First-principles data

HSE06 gives Hg4SSe2Te (space group No. 156) a calculated band gap of 0.00 eV.